First-principles data

Calculations on CZr3 (space group P63/mmc) with PBEsol yield an intrinsic (phonon-limited) resistivity along the easy transport direction at 300 K of 32.39 uOhm cm, an electrical resistivity anisotropy ratio (max/min) of 1.49, an electron-phonon resistivity at 77 K in the Ziman approximation of 6.47 uOhm cm, a temperature coefficient of the phonon-limited resistivity at 300 K of 0.37 % per K, a Drude transport lifetime τ_tr at T = 300 K of 14.6 fs and a ħω_p (PBEsol) of 3.03 eV.
With PBEsol, we obtain for hexagonal zirconium monophosphide (space group P63/mmc) an intrinsic (phonon-limited) resistivity along the easy transport direction at 300 K of 21.80 uOhm cm, an electrical resistivity anisotropy ratio (max/min) of 1.55, an electron-phonon resistivity at 77 K in the Ziman approximation of 2.73 uOhm cm, a temperature coefficient of the phonon-limited resistivity at 300 K of 0.39 % per K, a Drude transport lifetime τ_tr at T = 300 K of 20.4 fs and a ħω_p (PBEsol) of 3.12 eV.
With PBEsol, we obtain for C15 Al2Sc (space group Fd-3m) an intrinsic (phonon-limited) resistivity along the easy transport direction at 300 K of 18.88 uOhm cm, an electrical resistivity anisotropy ratio (max/min) of 1.00, an electron-phonon resistivity at 77 K in the Ziman approximation of 1.84 uOhm cm, a temperature coefficient of the phonon-limited resistivity at 300 K of 0.39 % per K, a Drude transport lifetime τ_tr at T = 300 K of 16.5 fs and a ħω_p (PBEsol) of 3.97 eV.
Calculations on ZrGa2 (space group Fd-3m) with PBEsol yield an intrinsic (phonon-limited) resistivity along the easy transport direction at 300 K of 26.45 uOhm cm, an electrical resistivity anisotropy ratio (max/min) of 1.00 and a ρ(300 K) for 8 nm × 8 nm wire of 84.6 uOhm cm.
Calculations on ordered ScMg1.5Cd1.5 (space group P-4m2) with PBEsol yield an intrinsic (phonon-limited) resistivity along the easy transport direction at 300 K of 12.11 uOhm cm, an electrical resistivity anisotropy ratio (max/min) of 1.18, an electron-phonon resistivity at 77 K in the Ziman approximation of 2.30 uOhm cm, a temperature coefficient of the phonon-limited resistivity at 300 K of 0.358 % per K, a Drude transport lifetime τ_tr at T = 300 K of 20.1 fs and a ħω_p (PBEsol) of 4.26 eV.
With PBEsol, we obtain for Ca2NNa2 (space group P-3m1) an intrinsic (phonon-limited) resistivity along the easy transport direction at 300 K of 5.18 uOhm cm, an electrical resistivity anisotropy ratio (max/min) of 26.29 and a ρ(300 K) for 8 nm × 8 nm wire of 17.4 uOhm cm.
With PBEsol, we obtain for LiSbTh (space group I4/mmm) an intrinsic (phonon-limited) resistivity along the easy transport direction at 300 K of 31.05 uOhm cm, an electrical resistivity anisotropy ratio (max/min) of 1.23, an electron-phonon resistivity at 77 K in the Ziman approximation of 5.72 uOhm cm, a temperature coefficient of the phonon-limited resistivity at 300 K of 0.36 % per K, a Drude transport lifetime τ_tr at T = 300 K of 15.3 fs and a ħω_p (PBEsol) of 3.10 eV.
With PBEsol, we obtain for BaGe3Pt (space group I4mm) an intrinsic (phonon-limited) resistivity along the easy transport direction at 300 K of 16.91 uOhm cm, an electrical resistivity anisotropy ratio (max/min) of 1.50, an electron-phonon resistivity at 77 K in the Ziman approximation of 3.24 uOhm cm, a temperature coefficient of the phonon-limited resistivity at 300 K of 0.36 % per K, a Drude transport lifetime τ_tr at T = 300 K of 12.3 fs and a ħω_p (PBEsol) of 4.58 eV.
Calculations on Ga2RhY (space group Cmcm) with PBEsol yield an intrinsic (phonon-limited) resistivity along the easy transport direction at 300 K of 46.13 uOhm cm, an electrical resistivity anisotropy ratio (max/min) of 1.12, an electron-phonon resistivity at 77 K in the Ziman approximation of 9.88 uOhm cm, a temperature coefficient of the phonon-limited resistivity at 300 K of 0.35 % per K, a Drude transport lifetime τ_tr at T = 300 K of 4.7 fs and a ħω_p (PBEsol) of 4.63 eV.
With PBEsol, we obtain for TaBeB (space group P-6m2) an intrinsic (phonon-limited) resistivity along the easy transport direction at 300 K of 13.95 uOhm cm, an electrical resistivity anisotropy ratio (max/min) of 1.13 and a ρ(300 K) for 8 nm × 8 nm wire of 71.9 uOhm cm.
Calculations on P2SeY3 (space group Immm) with PBEsol yield an intrinsic (phonon-limited) resistivity along the easy transport direction at 300 K of 14.62 uOhm cm, an electrical resistivity anisotropy ratio (max/min) of 1.07, an electron-phonon resistivity at 77 K in the Ziman approximation of 1.83 uOhm cm, a temperature coefficient of the phonon-limited resistivity at 300 K of 0.381 % per K, a Drude transport lifetime τ_tr at T = 300 K of 16.8 fs and a ħω_p (PBEsol) of 4.39 eV.
With PBEsol, we obtain for Al4CoScSi (space group P4/mmm) an intrinsic (phonon-limited) resistivity along the easy transport direction at 300 K of 9.64 uOhm cm, an electrical resistivity anisotropy ratio (max/min) of 3.85, an electron-phonon resistivity at 77 K in the Ziman approximation of 1.39 uOhm cm, a temperature coefficient of the phonon-limited resistivity at 300 K of 0.39 % per K, a Drude transport lifetime τ_tr at T = 300 K of 17.0 fs and a ħω_p (PBEsol) of 4.74 eV.
With PBEsol, we obtain for AsHf (space group P63/mmc) an intrinsic (phonon-limited) resistivity along the easy transport direction at 300 K of 25.23 uOhm cm, an electrical resistivity anisotropy ratio (max/min) of 1.71, an electron-phonon resistivity at 77 K in the Ziman approximation of 6.61 uOhm cm, a temperature coefficient of the phonon-limited resistivity at 300 K of 0.35 % per K, a Drude transport lifetime τ_tr at T = 300 K of 8.4 fs and a ħω_p (PBEsol) of 4.08 eV.
Calculations on As2LaNiRh (space group P4/nmm) with r²SCAN yield an intrinsic (phonon-limited) resistivity along the easy transport direction at 300 K of 39.18 uOhm cm.
Calculations on HgPbPd3S2 (space group R-3m) with PBEsol yield an intrinsic (phonon-limited) resistivity along the easy transport direction at 300 K of 35.77 uOhm cm, an electrical resistivity anisotropy ratio (max/min) of 1.12, an electron-phonon resistivity at 77 K in the Ziman approximation of 7.52 uOhm cm, a temperature coefficient of the phonon-limited resistivity at 300 K of 0.35 % per K, a Drude transport lifetime τ_tr at T = 300 K of 16.1 fs and a ħω_p (PBEsol) of 2.86 eV.
Calculations on Zr4RuOs3 (space group I4/mmm) with PBEsol yield an intrinsic (phonon-limited) resistivity along the easy transport direction at 300 K of 4.77 uOhm cm and an electrical resistivity anisotropy ratio (max/min) of 1.04.
With PBEsol, we obtain for Ca2N (space group P-3m1) an intrinsic (phonon-limited) resistivity along the easy transport direction at 300 K of 6.73 uOhm cm, an electrical resistivity anisotropy ratio (max/min) of 15.78 and a ρ(300 K) for 8 nm × 8 nm wire of 26.7 uOhm cm.
Calculations on Ni2Si2Sr (space group I4/mmm) with PBEsol yield an intrinsic (phonon-limited) resistivity along the easy transport direction at 300 K of 22.37 uOhm cm, an electrical resistivity anisotropy ratio (max/min) of 1.00 and a ρ(300 K) for 8 nm × 8 nm wire of 31.0 uOhm cm.
Calculations on Al5Li (space group Cmmm) with r²SCAN yield an intrinsic (phonon-limited) resistivity along the easy transport direction at 300 K of 5.12 uOhm cm.
Calculations on MgPd2Y (space group Fm-3m) with PBEsol yield an intrinsic (phonon-limited) resistivity along the easy transport direction at 300 K of 14.80 uOhm cm, an electrical resistivity anisotropy ratio (max/min) of 1.00, an electron-phonon resistivity at 77 K in the Ziman approximation of 3.29 uOhm cm, a temperature coefficient of the phonon-limited resistivity at 300 K of 0.34 % per K, a Drude transport lifetime τ_tr at T = 300 K of 8.6 fs and a ħω_p (PBEsol) of 6.20 eV.
Calculations on Li2PdH2 (space group I4/mmm) with r²SCAN yield an intrinsic (phonon-limited) resistivity along the easy transport direction at 300 K of 7.41 uOhm cm, an electrical resistivity anisotropy ratio (max/min) of 18.28, a ρ_ph(77 K) from Ziman's formula with r2SCAN of 0.79 uOhm cm, a phonon-limited temperature coefficient of resistivity α (r2SCAN, 300 K) of 0.56 % per K, a Drude relaxation time at 300 K (r2SCAN) of 42.8 fs and a plasma energy ħω_p (r2SCAN) of 3.25 eV.
Calculations on CuNiZn (space group Pmm2) with PBEsol yield an intrinsic (phonon-limited) resistivity along the easy transport direction at 300 K of 2.93 uOhm cm, an electrical resistivity anisotropy ratio (max/min) of 2.09, an electron-phonon resistivity at 77 K in the Ziman approximation of 0.64 uOhm cm, a temperature coefficient of the phonon-limited resistivity at 300 K of 0.365 % per K, a Drude transport lifetime τ_tr at T = 300 K of 31.0 fs and a ħω_p (PBEsol) of 6.06 eV.
Calculations on PbTaS2 (space group P63/mmc) with PBEsol yield an intrinsic (phonon-limited) resistivity along the easy transport direction at 300 K of 14.34 uOhm cm, an electrical resistivity anisotropy ratio (max/min) of 2.95, an electron-phonon resistivity at 77 K in the Ziman approximation of 3.43 uOhm cm, a temperature coefficient of the phonon-limited resistivity at 300 K of 0.36 % per K, a Drude transport lifetime τ_tr at T = 300 K of 12.9 fs and a ħω_p (PBEsol) of 4.54 eV.
Calculations on Au2BiMg3 (space group P4/mmm) with r²SCAN yield an intrinsic (phonon-limited) resistivity along the easy transport direction at 300 K of 11.14 uOhm cm, an electrical resistivity anisotropy ratio (max/min) of 1.89, a ρ_ph(77 K) from Ziman's formula with r2SCAN of 3.04 uOhm cm, a phonon-limited temperature coefficient of resistivity α (r2SCAN, 300 K) of 0.34 % per K, a Drude relaxation time at 300 K (r2SCAN) of 6.2 fs and a plasma energy ħω_p (r2SCAN) of 7.76 eV.